| Compound | Space group | Case | Method | Remark | Substitution energy [eV] |
|---|---|---|---|---|---|
| intermetallic Au₅CuBi | P4/mmm, #123 | Ni incorporated on the Cu sublattice, 1/4 substitution | PET-OMat-S (machine-learned potential) | - | 0.46 |
| VHfSi₂O₇ | C2, #5 | Se incorporated on the O sublattice (site 1 of 4), 1/21 substitution | r²SCAN+D3(BJ)-ATM | - | 5.66 |
| Zn₃Cd₃S₂Se₄ | Pm, #6 | Te incorporated on the S sublattice (next to 2 Cd and 2 Zn), 1/4 substitution | GGA-PBEsol | - | 1.02 |
| Bi₂O₂Se | I4/mmm, #139 | Fe incorporated on the Bi sublattice, 1/10 substitution | HSE06 hybrid DFT | - | 0.06 |
| intermetallic Y₄Au₃Zn | P4/mmm, #123 | Sn incorporated on the Zn sublattice, 1/4 substitution | r²SCAN+rVV10 | doubtful: it includes the strain energy of another functional's geometry | -0.71 |
| tungstenite (WS₂) | P6₃/mmc, #194 | C incorporated on the S sublattice, 1/16 substitution | SevenNet-0+D3(BJ) (machine-learned potential) | - | 3.49 |
| iridium germanide IrGe₄ | P3₁21, #152 | Be incorporated on the Ir sublattice, 1/6 substitution | GGA-PBEsol | - | 2.84 |
| Na2TeO3 | P21/c | N substituting for O (site 3 of 3), 1 in 24 | r²SCAN+rVV10 | - | 5.05 |
| barium scandium oxide Ba₃Sc₄O₉ | R3̄m, #166 | Ti incorporated on the Sc sublattice (site 2 of 2), 1/12 substitution | r2SCAN meta-GGA | - | 1.66 |
| C15 Cr₂Nb | Fd3̄m, #227 | Pt incorporated on the Nb sublattice, 1/8 substitution | HSE06 hybrid DFT | - | -0.58 |
| rubidium cadmium phosphide Rb₄CdP₂ | R3̄m, #166 | S incorporated on the P sublattice, 1/8 substitution | GGA-PBEsol | doubtful | -0.91 |
| sodium uranium oxide Na₄UO₅ | I4/m, #87 | vanadium incorporated on the U sublattice, 1/4 substitution | HSE06 hybrid DFT | doubtful: it includes the strain energy of another functional's geometry | 6.97 |
| intermetallic Nb₃Ru | Fm3̄m, #225 | Mo incorporated on the Nb sublattice (next to 8 Nb), 1/24 substitution | PET-OMat-S (machine-learned potential) | - | -0.09 |
| intermetallic La₂Ag₃CuAl₄ | C222, #21 | Sr incorporated on the La sublattice, 1/6 substitution | r2SCAN meta-GGA | - | 0.67 |
| 2H-NbS₂ | - | Rh incorporated on the Nb sublattice, 1/8 substitution | MS-B86bl | doubtful: it includes the strain energy of another functional's geometry | 1.63 |
| copper cobalt tin selenide Cu₂CoSnSe₄ | I4̄2m, #121 | Hg incorporated on the Cu sublattice, 1/8 substitution | GGA-PBEsol | - | 0.35 |
| AlGa₃N₂As₂ | P3m1, #156 | Se incorporated on the As sublattice (next to 1 Al and 3 Ga), 1/8 substitution | PBEsol+D3(BJ) | doubtful: it includes the strain energy of another functional's geometry | -0.45 |
| C11b Cr2Al | I4/mmm | Be substituting for Al, 1 in 9 | OFR2 | - | 0.89 |
| Ca4PdAg | P4/mcc | Zn substituting for Pd, 1 in 4 | r2SCAN meta-GGA | - | 1.10 |
| intermetallic Y₁₂Ni₆Sn | Im3̄, #204 | Pd incorporated on the Ni sublattice, 1/12 substitution | SevenNet-0 (machine-learned potential) | - | -0.78 |
| wurtzite-stannite Cu2ZnGeS4 | Pmn21 | Cl substituting for S (site 1 of 3), 1 in 16 | PET-OMat-S (machine-learned potential) | - | 0.25 |
| Mn | I4̄3m, #217 | Cd on a lattice site (site 3 of 4), 1/29 substitution | PET-OMat-S (machine-learned potential) | - | 3.18 |
| scandium zinc oxide Sc₃ZnO | P6₃/m, #176 | F incorporated on the O sublattice, 1/6 substitution | r2SCAN meta-GGA | - | 1.52 |
| chalcopyrite MgSiP₂ | - | Ca incorporated on the Mg sublattice, 1/10 substitution | PET-MAD-S 1.6 (machine-learned potential) | - | -0.36 |
| W₂Nb₂STe₇ | P3m1, #156 | Cl incorporated on the S sublattice, 1/4 substitution | MACE-MPA-0 (machine-learned potential) | doubtful: it includes the strain energy of another functional's geometry | 0.71 |
| CoNi2CuAl4 | R-3m | Pd substituting for Ni, 1 in 8 | GGA-PBEsol | - | -0.25 |
| Mo3Te4 | R-3 | I substituting for Te (3-fold site), 1 in 16 | GGA-PBEsol | - | -0.44 |
| B2 AlRu | - | W incorporated on the Al sublattice, 1/16 substitution | MS-B86bl | doubtful: it includes the strain energy of another functional's geometry | 0.26 |
| intermetallic CrPd₆Zn | Pmmm, #47 | Hg incorporated on the Zn sublattice, 1/4 substitution | GGA-PBEsol | - | 0.70 |
| HfTiN | P3m1 | O substituting for N, 1 in 9 | GGA-PBEsol | - | -1.48 |
| wolframite-type TaScO₄ | - | Se incorporated on the Ta sublattice, 1/4 substitution | r2SCAN meta-GGA | - | 10.21 |
| LaSe2 | C2/m | S substituting for Se (next to 4 La and 1 Se), 1 in 16 | r²SCAN+D3(BJ)-ATM | doubtful: it includes the strain energy of another functional's geometry | -0.37 |